Simulation summary

We ran BLYP on NiHfSi2 (Pmma) (at 3 GPa) and found that its DOS near EF (about ±0.2 eV) is 0.445 states/eV per atom. We ran DFT-PBE on TaNbCSi (P4/mmm) and found that its DOS near EF (about ±0.2 eV) is 0.517 states/eV per atom and its mean carrier speed at the Fermi energy is 5.943 10⁵ m/s. We ran r2SCAN+D3(BJ) on 1T-TiSe2 (P-3m1) and found that its DOS near EF (about ±0.2 eV) is 0.229 states/eV per atom and its mean carrier speed at the Fermi energy is 3.236 10⁵ m/s. When Al5Zn2Cu3 (Cm) (-1.2% [001] uniaxial strain) is calculated with DFT (LDA), the DOS near EF (about ±0.2 eV) is 0.234 states/eV per atom, the E_strain is 0.618 meV per atom and the σ_uniaxial (tensile > 0) is -1.228 GPa. We ran DFT-PBE on OsBC (P-6m2) and found that its DOS near EF (about ±0.2 eV) is 0.649 states/eV per atom and its mean carrier speed at the Fermi energy is 5.393 10⁵ m/s. We ran DFT (LDA) on NiAl (C2/m) (-1% biaxial strain in the (010) plane) and found that its DOS near EF (about ±0.2 eV) is 0.504 states/eV per atom, its E_strain is 1.976 meV per atom and its average in-plane stress (tensile positive) is -2.793 GPa. When SnCd5 (R32) (under biaxial strain of -1% in the (0001) plane) is calculated with DFT-PBE, the DOS near EF (about ±0.2 eV) is 0.411 states/eV per atom and the average in-plane stress (tensile positive) is -0.971 GPa. When InLiO2 (P4/mmm) is calculated with rev-vdW-DF2, the DOS near EF (about ±0.2 eV) is 0.096 states/eV per atom, the elastic tensor component C11 is 268.8 GPa, the elastic tensor component C12 is 133.9 GPa, the elastic tensor component C13 is 20.45 GPa, the elastic tensor component C33 is 333.2 GPa and the elastic tensor component C44 is -10.64 GPa. We ran revPBE on Cd2OSe (R-3m) and found that its DOS near EF (about ±0.2 eV) is 0.163 states/eV per atom and its mean carrier speed at the Fermi energy is 3.068 10⁵ m/s. We ran LDA (VWN) on B2 MgY (Pm-3m) and found that its DOS near EF (about ±0.2 eV) is 1.246 states/eV per atom and its mean carrier speed at the Fermi energy is 2.858 10⁵ m/s. When Ru5Nb2Ti3 (P2/m) is calculated with DFT-PBEsol, the DOS near EF (about ±0.2 eV) is 0.678 states/eV per atom. We ran SCAN on TaW4 (R-3m) and found that its DOS near EF (about ±0.2 eV) is 0.369 states/eV per atom. When Ag5PdSn2 (Pmm2) is calculated with DFT-PBEsol, the DOS near EF (about ±0.2 eV) is 0.292 states/eV per atom. We ran LAK on MoTiN2 (P-6m2) (under biaxial strain of -0.8% in the (0001) plane) and found that its DOS near EF (about ±0.2 eV) is 0.241 states/eV per atom and its mean carrier speed at the Fermi energy is 2.293 10⁵ m/s. We ran optB88-vdW on WTaSSe3 (P3m1) and found that its DOS near EF (about ±0.2 eV) is 0.462 states/eV per atom. We ran WC on Nb2CN (R-3m) and found that its DOS near EF (about ±0.2 eV) is 0.317 states/eV per atom and its mean carrier speed at the Fermi energy is 7.362 10⁵ m/s. When ordered Hf0.5Zr0.5N (P4/mmm) is calculated with PBEsol+SOC, the DOS near EF (about ±0.2 eV) is 0.310 states/eV per atom and the mean carrier speed at the Fermi energy is 9.960 10⁵ m/s. When LaCu2Sn2 (P4/nmm) (+4.5% uniaxial strain along [001]) is calculated with DFT (r2SCAN) (remark: doubtful: the k-mesh, or the interpolation on it, may be too coarse), the DOS near EF (about ±0.2 eV) is 0.353 states/eV per atom. When YIn3Si2 (P6/mmm) is calculated with DFT-PBE, the DOS near EF (about ±0.2 eV) is 0.588 states/eV per atom. When PtZrAs2Cl2 (P2/m) is calculated with DFT (r2SCAN), the DOS near EF (about ±0.2 eV) is 0.278 states/eV per atom. We ran DFT-PBEsol on NiCoFe2 (Cmmm) (remark: doubtful) and found that its DOS near EF (about ±0.2 eV) is 0.865 states/eV per atom and its electron spin polarization in an energy window around EF is -51.38 %. We ran DFT (r2SCAN) on ZrZn4Sb2As2 (P4/mmm) (under biaxial strain of +3% in the (001) plane) and found that its DOS near EF (about ±0.2 eV) is 0.247 states/eV per atom and its average in-plane stress (tensile positive) is 2.861 GPa. When NbMoSeTe3 (P3m1) is calculated with DFT (r2SCAN), the DOS near EF (about ±0.2 eV) is 0.602 states/eV per atom. We ran DFT (LDA) on PbGeCSe (P3m1) and found that its DOS near EF (about ±0.2 eV) is 0.333 states/eV per atom and its mean carrier speed at the Fermi energy is 8.221 10⁵ m/s.